| crystal | symmetry | system | theory | remark | result |
|---|---|---|---|---|---|
| Si2N2O | Cmc21 | N on O's site next to O on N's site, in its lowest form at each charge | DFT-HSE06 | not checked against measurements | charge-state -2 relaxation volume, Fermi level pinned to the valence band edge 1.1 Å^3; relaxation volume in charge state -2 with the Fermi level at the conduction band minimum -17.4 Å^3; change in formation energy per unit tensile biaxial strain in the (001) plane for charge state -2 with the Fermi level at the valence band maximum 64 meV/%; rate of change of formation energy with axial tensile strain, stress applied along [100] only, charge -2, electron chemical potential at the valence band maximum 49 meV/% |
| aminated monoclinic HfO2(001), with 3.8 bridging NH2 and 3.8 bridging OH per nm² | - | band of the symmetric Hf-N stretch of NH bonded to two Hf and Mo (mixed with the antisymmetric Hf-O stretch of O bonded to two Hf and Mo; one mode per cell) at the reacting site after the step N-H* + MoO2Cl2 → N-MoO2Cl* + HCl, 1.1 nm² cell | DFT-PBEsol | such values missed their lab check in r2SCAN+rVV10; the product may have lower forms; less sure, as it couples to atoms that were held | vibrational frequency in the harmonic approximation 483 cm⁻¹ |
| freestanding rutile-type GeO<sub>2</sub> (P42/mnm) nanosheet with (101) faces and a thickness of 6 cation layers | - | in-plane lattice relaxed, with areas as cut, bare | r²SCAN on r²SCAN+rVV10 geometries | not checked against measurements | surface energy (mean of both faces) 1.79 J/m²; energy relative to bulk rutile (P42/mnm) 431.1 meV per cation; absolute vacuum-level difference between the two surfaces 0.00 eV |
| Sn–N bond breaking by OH⁻(aq) in the SnF<sub>3</sub>-NHSn(OH)<sub>3</sub> cluster model of an oxidized Sn nitride surface | - | 3 further explicit waters, etchant at 1 mol/L, hydrolysis | B3LYP-D4/C-PCM | this method missed its lab check; rough, as its top isn't a saddle; the metal has fewer neighbors than in many solids, so may react far more easily than its film; the metal may hold too few waters; ωB97M-V's barriers on metals are below measured ones; forms with a further bridge, which can be much lower, were left out | ΔG at 25 °C from the lower to the upper of the two points defining the ωB97M-V barrier 91.0 kJ mol⁻¹ |
| reaction Ni(tmeda)Cl2(g) + H2O2(g) → Ni(s) + tmeda(g) + O2(g) + 2 HCl(g) | - | tmeda: tetramethylethylenediamine | optB88-vdW//rev-vdW-DF2 | this method missed its lab check, putting depositions too far uphill | electronic reaction energy ΔE<sub>r</sub> 2.21 eV; reaction free energy at 200 °C with each gas at 1 bar 0.42 eV; reaction free energy at 300 °C with each gas at 1 bar 0.11 eV; reaction free energy at 400 °C with each gas at 1 bar -0.19 eV |
| aqueous-phase scission of the indium–nitrogen bond in In(NH<sub>2</sub>)<sub>2</sub>(NH<sub>3</sub>)-NHIn(NH<sub>2</sub>)<sub>2</sub>(NH<sub>3</sub>) (a molecular model for InN) by the HF<sub>2</sub>⁻ ion | - | 3 further explicit waters, etchant at 1 mol/L, a path on which the metal first binds the new group | LC-ωPBE-D3(BJ)/SMD//B3LYP-D4 | this method missed its lab check; includes the metal's uptake of water; the metal may hold too few waters; forms with a further bridge, which can be much lower, were left out | Gibbs free energy of the reactant complex relative to the separated reactants at 25 °C -188.9 kJ mol⁻¹; G<sub>rel</sub> of the 1st TS (forming In–F bond, 25 °C, zero at separated reactants) -167.9 kJ mol⁻¹; G(intermediate) − G(separated reactants) at 25 °C (bond intact, new non-aqua ligand on the metal) -188.5 kJ mol⁻¹; G(TS2) − G(separated reactants) for the In–N bond-breaking step at 25 °C -135.4 kJ mol⁻¹; relative free energy of the product complex (PC) at 25 °C, with the sum of the isolated reactants set to zero -170.1 kJ mol⁻¹ |
| hexagonal La2O3 | P-3m1 | Sn on La's site, charge 0, spin 1/2, about C3v symmetry, nucleus: O with 1 Sn at 2.09 Å and 3 La at 2.46 to 2.56 Å, 2.09 Å from the atom with the most spin, mean of 3 alike | r²SCAN on HSE06 geometries | this charge is never the stable one | ¹⁷O nuclear quadrupole coupling e²Qq/h -3.88 MHz; spin density integrated over the atom's Voronoi cell 0.118 electrons |
| the reaction SiBrI* → SiI* + Br* on Si-terminated HfSi(210) (axes b < c < a) | - | - | harmonic transition-state theory on r²SCAN+rVV10//rev-vdW-DF2 | the same calculation in rev-vdW-DF2 missed its lab check on barriers | log10 of the forward rate coefficient in s⁻¹ at 200 °C 11.1; log10 of the forward rate coefficient in s⁻¹ at 300 °C 11.4; log10 of the forward rate coefficient in s⁻¹ at 400 °C 11.6; log10 of the backward rate constant in site⁻¹ s⁻¹ at 300 °C and unit coverages 9.5 |
| surface reaction MoBr<sub>4</sub>* + H* ⟶ MoBr<sub>3</sub>* + HBr* over Si-terminated Mo<sub>3</sub>Si(110) with 14.8 nm⁻² of preadsorbed H | - | 1.35 nm² cell | harmonic transition-state theory on optB88-vdW//rev-vdW-DF2 | the same calculation in rev-vdW-DF2 missed its lab check on clean surfaces' barriers; the layer rearranges into a higher form than its reference, and a lower one may exist; an adsorbed state may be short-lived; the barrier may be too high, as the path starts above the reactants' lowest state; may be too fast, as any rise to the separated fragments isn't counted | log₁₀(k<sub>1</sub>/s⁻¹), forward step, per site with θ = 1 for each adsorbed reactant, T = 200 °C -8.7; log₁₀(k<sub>1</sub>/s⁻¹), forward step, per site with θ = 1 for each adsorbed reactant, T = 300 °C -4.8; log₁₀(k<sub>1</sub>/s⁻¹), forward step, per site with θ = 1 for each adsorbed reactant, T = 400 °C -2.1 |
| the gas-phase protolysis Cu(hfac)(vtms) + H2O2 → Cu(vtms)(OOH) + Hhfac | - | Hhfac: hexafluoroacetylacetone (enol), hfac: hexafluoroacetylacetonate, vtms: vinyltrimethylsilane, SiC5H12 | collision-limit rate theory on ωB97M-V//ωB97X-D3(BJ) | this method missed its lab check on rates; no saddle was found, and the real rate may be far lower | common logarithm of an upper bound on the second-order rate coefficient in cm³ molecule⁻¹ s⁻¹ at 100 °C in the infinite-pressure limit -24.9; common logarithm of an upper bound on the second-order rate coefficient in cm³ molecule⁻¹ s⁻¹ at 200 °C in the infinite-pressure limit -21.2; common logarithm of an upper bound on the second-order rate coefficient in cm³ molecule⁻¹ s⁻¹ at 300 °C in the infinite-pressure limit -18.8; common logarithm of an upper bound on the second-order rate coefficient in cm³ molecule⁻¹ s⁻¹ at 400 °C in the infinite-pressure limit -17.1 |
| amorphous In-Zn oxide (In:Zn = 1:3) | - | Zn atom (neighbours O at 1.96, 2.08, 2.09 and 2.22 Å; H at 1.88 Å; nearest metal Zn at 2.96 Å; 1.88 Å from the defect) at an O vacancy holding one H (charge +1; as H on metal; the missing O was bonded to 4 Zn; nearest metals Zn at 1.9 Å, Zn at 2.0 Å, Zn at 2.0 Å, Zn at 3.0 Å and Zn at 3.5 Å) | HSE06 ΔSCF on r²SCAN geometries | not checked against measurements; a learned potential made the glass; without the cell's charged background, about 0.2 eV higher per unit of positive charge | ΔBE(Zn 2p) relative to the Zn mean in the defect-free film 0.30 eV |
| bare Nb(110) | - | ordered monolayer of the phosphonic acid C8H19O3P (R-PO(OH)2 → RPO3H* + ½ H2, R = octyl), 3.72 molecules per nm², 2 per cell | r²SCAN+rVV10 on rev-vdW-DF2 geometries | this kind of calculation missed its lab check; such changes were mostly too negative | work-function modification Δϕ due to the coating -2.16 eV |